DFT results

r2SCAN run on zircon (ZrSiO4), P incorporated on the Si sublattice (PSi), charge -1, Cs symmetry finished: average distance between the defect P atom and 3 neighboring O atoms = 1.579 Å, net integrated spin magnetization = 0 μ_B